DFT results

Task: estimate the LDA result for Ag2CaP2 (100) in I4/mmm (8.4 Å film).
Answer: work function 3.99 eV